First-principles data

4H-carborundum, Mo replacing Si (Mo_{Si}), 4H, Si(k) site, neutral charge state, 2 unpaired electrons by PBEsol (remark: from a small supercell, whose images affect the defect strongly) → distance from Mo to C (the 3 nearest C) 2.01 Å, stretching force constant between Mo and C (the 3 nearest C) 12.8 eV/Å², distance from Mo to C (the 4th nearest C) 2.06 Å, stretching force constant between Mo and C (the 4th nearest C) 9.8 eV/Å²